Simulation summary

B6O (10-11) [R-3m] with a Ba2TiSi2O8 (100) [P4bm] overlayer by r²SCAN+rVV10 → work of interfacial separation 1.57 J m-2, shortest film–substrate distance 1.39 Å, interface dipole (ID) -2.16 eV
P4132 Nb3Al2C(110) on P4mm BaTiO3(110) by r²SCAN+rVV10 (remark: this method failed a lab check: work of separation) → work of interfacial separation 1.74 J m-2
I-42d CuAlSe2(110) on Cc Cu2GeSe3(010) by r²SCAN+rVV10 → work of interfacial separation 1.14 J m-2, shortest film–substrate distance 2.36 Å, interface dipole (ID) -0.155 eV
InGaN2 (100) [Pmc2_1] [wurtzite (11-20)] with a Ti2AlC (0001) [P6_3/mmc] overlayer by r²SCAN+rVV10 (remark: this method failed a lab check: work of separation) → work of interfacial separation 4.32 J m-2
P-3m1 Ta2C(0001) on Pnma IrSi(010) by r²SCAN+rVV10 → work of interfacial separation 5.35 J m-2, shortest film–substrate distance 2.56 Å, ΔΦ (Ta2C relative to IrSi) 0.0514 eV
SeO2 (100) [P4_2/mbc] with a KF (100) [Fm-3m] overlayer by r²SCAN+rVV10 → work of interfacial separation 0.133 J m-2, shortest film–substrate distance 2.81 Å, interface dipole (ID) -0.0349 eV
Cmcm Ta3N5(110) on R-3 ZnPtF6(01-12) by r²SCAN+rVV10 → work of interfacial separation 1.01 J m-2, shortest film–substrate distance 2.06 Å, interface dipole (ID) -2.15 eV
MgO2H2 (0001) [P-3m1] with a Ti8C5 (0001) [R-3m] overlayer by r²SCAN+rVV10 (remark: this method failed a lab check: work of separation) → work of interfacial separation 2.66 J m-2
Fm-3m TiC(100) on Fd-3m LaMg2(100) by r²SCAN+rVV10 → work of interfacial separation 2.10 J m-2, shortest film–substrate distance 2.14 Å, ΔΦ (TiC relative to LaMg2) 1.11 eV
GeTe (11-20) [R3m] with a MoP (0001) [P-6m2] overlayer by r²SCAN+rVV10 (remark: this method failed a lab check: work of separation) → work of interfacial separation 3.20 J m-2
CsBr (110) [Pm-3m] with an In (101) [I4/mmm] overlayer by r²SCAN+rVV10 (remark: this method failed a lab check: work of separation) → work of interfacial separation 0.304 J m-2
GeO2 (100) [P4_2/mnm] with a C (0001) [P6_3/mmc] overlayer by r²SCAN+rVV10 (remark: this method failed a lab check: work of separation) → work of interfacial separation 0.315 J m-2
Cu3AsS4 (010) [Pmn2_1] with a MgI2 (0001) [P-3m1] overlayer by r²SCAN+rVV10 → work of interfacial separation 0.240 J m-2, shortest film–substrate distance 3.64 Å, interface dipole (ID) -0.166 eV
F-43m ZnSe(110) on P-3m1 Ba3MgNb2O9(11-20) by r²SCAN+rVV10 → work of interfacial separation 0.874 J m-2, shortest film–substrate distance 1.98 Å, interface dipole (ID) 1.33 eV
GaSb (100) [F-43m] with a V (100) [Im-3m] overlayer, coincidence cell 2 by r²SCAN+rVV10 (remark: this method failed a lab check: work of separation) → work of interfacial separation 2.89 J m-2
Fm-3m CsF(100) on Fm-3m SnF3(110), fit 3 by r²SCAN+rVV10 → work of interfacial separation 0.403 J m-2, shortest film–substrate distance 2.15 Å, interface dipole (ID) -2.16 eV